Simulation summary

Task: estimate the rev-vdW-DF2 result for solid Hf(C11H19O4)2(NEt2)2 (C11H19O4 has SMILES CC(C)(C)OC(=O)C=C([O-])OC(C)(C)C) (type: molecular crystal, space group: P1̄, Z (primitive): 4, model: ordered (actual crystal disordered)).
Answer: mass density 1.389 g/cm3

Task: estimate the r2SCAN+rVV10 result for polar Pca2₁ Hf₀.₅Zr₀.₅O₂ containing Ba on 3.12% of cation sites together with compensating O-site vacancies on 1.56% of O sites ((111) film, εxx = εyy = -1%, single SQS cell (Zr₁₆Hf₁₅BaO₆₃)).
Answer: ρ 8.205 g/cm3 and effective polar phonon frequency ω_eff 310 cm⁻¹

Task: estimate the r2SCAN+rVV10 result for Hf₀.₅Zr₀.₅O₂:(La,F) in the polar Pca2₁ phase, 6.25% cation-site La and 3.12% anion-site F (relaxed lattice parameters and positions (zero stress), one Hf₁₅Zr₁₅La₂O₆₂F₂ SQS, no configurational averaging).
Answer: ρ 8.087 g/cm3 and effective polar phonon frequency ω_eff 295 cm⁻¹

Task: estimate the r2SCAN+rVV10 result for HfO₂ (Pca2₁) ((111) film, εxx = εyy = -3%).
Answer: ρ 10.946 g/cm3 and effective polar phonon frequency ω_eff 330 cm⁻¹

Task: estimate the rev-vdW-DF2 result for solid Ga(C5H7O3)3 (C5H7O3 has SMILES COC(=O)C=C(C)[O-]) (hypothetical P1̄ molecular crystal with 2 formula units in the primitive cell, packing taken from the Al analog).
Answer: mass density 1.518 g/cm3

Q: What does r2SCAN+rVV10 give for monoclinic (P21/c) HfO2 with Gd on 6.25% of the cation sites and compensating vacancies on 1.56% of the O sites (clamped to the polar phase's (111) plane at +2% biaxial strain, in its own lowest orientation, one quasi-random Hf30Gd2O63 cell)?
A: The ρ is 10.289 g/cm3 and the effective polar phonon frequency ω_eff is 336 cm⁻¹.

Task: estimate the GGA-PBEsol result for nitrogen atoms inserted at random interstitial positions in cubic copper in Fm3̄m, no. 225 (c = 12.0/100 per lattice site).
Answer: mass density 8.72 g/cm3 and (V − V_perfect)/V_perfect at equal number of lattice sites (uncertainty ≥ 0.5 pp) 9.8 %

Task: estimate the r²SCAN result for Ti₃₈B₂₅N₃₇, amorphous phase (without spin polarization) (remark: not checked against measurements; a learned potential made the glass).
Answer: ρ 4.27 g/cm3 and density of states at the Fermi level 0.31 states/(eV atom)

Q: What does rev-vdW-DF2 give for the solid phase of Fe(PH₃)(CO)₄ (molecular crystal, space group Cc, 2 formula units per primitive cell)?
A: The mass density is 1.874 g/cm3, the lattice parameter (unique axis) is 6.881 Å and the wavenumber of the lowest-lying optical phonon at the Brillouin zone center is 48 cm⁻¹.

Task: estimate the GGA-PBEsol result for a random distribution of C on the Si sublattice of orthorhombic titanium disilicide in Fddd, no. 70 (c = 2.9/100 per lattice site, or 4% relative to Si sites only).
Answer: mass density 4.17 g/cm3 and (V − V_perfect)/V_perfect at equal number of lattice sites (uncertainty ≥ 0.5 pp) -1.2 %

Task: estimate the r2SCAN+rVV10 result for wurtzite AlN alloyed with Sr and Hf at 4.17% and 4.17% of the cation sites, respectively (relaxed lattice parameters and positions (zero stress), one Al₄₄Sr₂Hf₂N₄₈ SQS, no configurational averaging).
Answer: ρ 3.808 g/cm3, effective polar phonon frequency perpendicular to the c axis 638 cm⁻¹ and effective polar phonon frequency along the c axis 540 cm⁻¹

Q: What does r2SCAN+rVV10 give for aluminum-doped HfO₂, monoclinic P21/c polymorph, 6.25% cation-site substitution, 1.56% of O sites vacant as compensation (epitaxially strained to the (001) plane of the polar phase at -3% biaxial strain, in its own lowest-energy orientation, single Hf₃₀Al₂O₆₃ SQS)?
A: The ρ is 10.184 g/cm3 and the effective polar phonon frequency ω_eff is 362 cm⁻¹.

Q: What does r2SCAN+rVV10 give for tetragonal (P42/nmc) ZrO2 with La on 3.12% of the cation sites and Nb on 3.12% of the cation sites (stress-free, one quasi-random Zr30LaNbO64 cell)?
A: The ρ is 6.103 g/cm3 and the effective polar phonon frequency ω_eff is 206 cm⁻¹.

Task: estimate the r2SCAN+rVV10 result for P21/c-phase ZrO₂ doped with tin (3.12% of cations) and containing uncompensated oxygen vacancies (1.56% of oxygen sites) (relaxed lattice parameters and positions (zero stress), one Zr₃₁SnO₆₃ SQS, no configurational averaging).
Answer: ρ 5.871 g/cm3 and effective polar phonon frequency ω_eff 342 cm⁻¹

Q: What does r2SCAN+rVV10 give for monoclinic (P21/c) Hf0.5Zr0.5O2 with Ca on 6.25% of the cation sites and compensating vacancies on 3.12% of the O sites (clamped to the polar phase's (111) plane at 0% biaxial strain, in its own lowest orientation, one quasi-random Hf15Zr15Ca2O62 cell) (remark: the monoclinic phase is strongly distorted)?
A: The ρ is 7.499 g/cm3 and the effective polar phonon frequency ω_eff is 291 cm⁻¹.

Task: estimate the r2SCAN+rVV10 result for wurtzite-structure GaN with 16.7% of its cation sites occupied by La ((0001) film, εxx = εyy = +3%, single SQS cell (Ga₄₀La₈N₄₈)).
Answer: ρ 6.009 g/cm3, effective polar phonon frequency perpendicular to the c axis 425 cm⁻¹ and effective polar phonon frequency along the c axis 408 cm⁻¹